Simulation summary

We ran VASP (PBE+U) on Ba–O in 10 nm of Ga18In18N36 and found that its level position in the gap, Et − E_VBM is 0.6068 eV and its capture barrier for electrons is 0.234 eV.

We ran DFT-r2SCAN on Y3Co4Ge2Si2 (space group I4/mmm) and found that its maximum local magnetic moment is 0.88 μ_B, its magnetic polarization J is 0.03 T, its absolute spin polarisation at the Fermi level is 10 % and its energy of the lowest non-ferromagnetic order relative to the ferromagnetic state is -18.9 meV per magnetic atom.

We ran DFT-r2SCAN on RbInMo2O8 (space group P-3m1) and found that its magnetic moment per atom is 0.00 Bohr magnetons per atom.

We ran our DFT code (r2SCAN) on GaSb with 40% AlSb, doped with 10^19.5 cm⁻³ Zn, grown at 700 °C with anion share 1 and 10^−3 bar of hydrogen, annealed at 350 °C and found that its log₁₀ of the valence-band hole concentration in cm⁻³ is 19.50, its acceptor transition level relative to the VBM is 0.0198 eV, its log₁₀ solid solubility (cm⁻³) is 20.74 and its supersaturation (μ − μ_sat) is -0.685 eV.

Experiment gives RbLuO2 (R-3m) a density of 7.6 g/cm³. When RbLuO2 (space group R-3m) is calculated with DFT-r2SCAN, the theoretical density is 7.47 g cm⁻³, the E_compound − E_competing phases is -98 meV/atom and the cohesive energy (E_coh) is 5.64 eV per atom.

When CsLuO2 (space group P21/m) is calculated with DFT-HSE06, the computed lowest direct bandgap is 3.30 eV.

When Ca4MgPd2Ge (calcium magnesium palladium germanide) (space group I4/mcm) is calculated with a learned potential, which relaxed it where DFT didn't, the MLIP-relaxed volume is 24.99 Å^3/atom, the formation energy ΔEf predicted by a machine-learned interatomic potential (MLIP) for its own relaxed structure is -0.573 eV per atom and the ΔE_hull from MLFF-only structural relaxation is 77 meV/atom.

When BaGaF5 (barium gallium fluoride) (space group P212121) is calculated with NEVPT2, the Cr³⁺ ⁴T2 band energy is 2.04 eV and the ⁴A2→⁴T1(F) transition energy of Cr³⁺ is 3.10 eV.

We ran VASP (PBEsol with hybrid band edges) on 950 °C-grown WSe2 + 30% WS2 alloy (anion share 0.7, Ta dopant at 10^19.7 atoms/cm³) (remark: in holes, at the solubility limit) and found that its log10 doping limit (cm⁻³) is 20.62.

When ThPBr (space group R-3m) is calculated with r2SCAN+D4, the volume is 31.1 Å^3/atom.

When K3Lu2Cu3S6 (potassium lutetium copper sulfide) (space group C2/m) is calculated with DFT-r2SCAN, the magnetic moment per atom is 0.00 Bohr magnetons per atom.

We ran DFT-r2SCAN on AlN: AlN with 3 N, 1 Sc and 1 Si added, and 2 Al removed, in charge state +1, structure 7dca50 and found that its E − E_start is 0.17 eV.

We ran DFT-PBE on tetragonal BaNi2As2 (space group I4/mmm) and found that its theoretical density is 6.60 g cm⁻³, its E_compound − E_competing phases is -14 meV/atom, its cohesive energy (E_coh) is 4.14 eV per atom and its density of states at the Fermi level is 0.76 per eV per atom.

When Rh/Ir(111) under +1% strain at 150 °C is calculated with VASP (RPBE), the d-band centre position Ed is -1.77 eV, the lowest swap energy with the first subsurface layer is -0.01 eV, the energy change upon adsorption of CO is -1.59 eV and the C–O stretching frequency of atop CO is 2033 cm-1.

When LiVMoO6 (space group Cm) is calculated with r2SCAN+U, the volume is 11.6 Å^3/atom.

When scheelite-type BaWO4 (space group I41/a) is calculated with DFT-r2SCAN, the electron self-trapping energy is 1.00 eV, the electron polaron level below the CBM is 2.48 eV and the depth of the self-trapped electron level on W is 2.48 eV.

We ran r2SCAN+rVV10 on BaGa2SiTe6 (space group I422) and found that its magnetic moment per atom is 0.00 Bohr magnetons per atom.

When CsCaSb (cesium calcium antimonide) (space group P4/nmm) is calculated with r2SCAN+rVV10, the formation energy is -1.03 eV per atom.

When silicon under +0.35% strain with gallium impurities at a concentration of 1×10¹⁶/cm³ is calculated with VASP (PBEsol) (remark: the next with an even envelope), the ΔE to the next level is 23.5 meV.

When WSe2:Nb (N_Nb = 10^20.6 cm⁻³, T_growth = 1100 °C, anion share = 0.5) is calculated with VASP (PBEsol with hybrid band edges) (remark: in holes, at the solubility limit), the log10 doping limit (cm⁻³) is 20.86.

When a (111)-oriented surface of YZrTe (yttrium zirconium telluride) (space group P4/nmm) is calculated with DFT-PBE, the workfunction is 3.35 eV.

When MnCl2 (R-3m) is measured, the formation enthalpy is -482 kJ/mol (298 K). We ran r2SCAN+U on MnCl2 (manganese chloride) (space group P-3m1) and found that its formation energy is -1.64 eV per atom.

We ran r2SCAN+rVV10 on cubic CsPbI3(310) surface (remark: perhaps lowered by a distortion) and found that its surface energy per unit area is 0.18 J m-2.

Measurements on CaAs2O6 (P-31m) find a refractive index of 1.629 (at 589 nm, least principal value). We ran r2SCAN, of the electrons alone on CaAs2O6 (space group P-31m) and found that its refractive index is 1.830 and its birefringence δ is 0.171.

We ran DFT-r2SCAN on the Rh-Zn compound RhZn2 (space group Pnma) and found that its volume is 13.5 Å^3/atom.

We ran PBE spin-spin tensor on a charge-neutral VV centre with a single back-site tin in 3C-SiC under an applied strain of (+1.5, −2, −0.5)% and found that its axial ZFS parameter is 1503 MHz and its non-axial zero-field splitting parameter E is 122 MHz.

When orthorhombic CdP2 is calculated with r2SCAN+rVV10, the formation energy is -0.18 eV per atom.

When Na4ZnBeO4 (space group I222) is calculated with DFT-r2SCAN, the volume is 11.7 Å^3/atom.

We ran DFT-r2SCAN on Ta2CSb2 (space group P-3m1) and found that its magnetic moment per atom is 0.00 Bohr magnetons per atom.

When Ga2AsSb at +2% strain is calculated with golden rule with model ε(q) on k·p from HSE with spin-orbit coupling, exact exchange interpolated by composition, the log10 of the direct electron Auger coefficient Cn is -28.51 cm⁶/s and the log10 of the direct hhe Auger coefficient is -28.50 cm⁶/s.

We ran RPBE on NiGeTe (space group Pca21) (pH: 0) and found that its electrosorption potential of H in RPBE is -0.50 V and its hydrogen electrosorption valency γ (DFT-RPBE) is 1.

We ran r2SCAN+rVV10 on LaCuS2 (lanthanum copper sulfide) (space group R-3m) and found that its magnetic moment per atom is 0.00 Bohr magnetons per atom.